First-principles data

When the metathesis reaction GeH3Cl + SiH4 → GeH4 + SiH3Cl in the gas phase is calculated with PBE0-D3(BJ)//ωB97X-D3(BJ) (remark: not checked against measurements), the ΔH‡ (298 K, singlet path, vs. separated reactants) is 169.5 kJ/mol.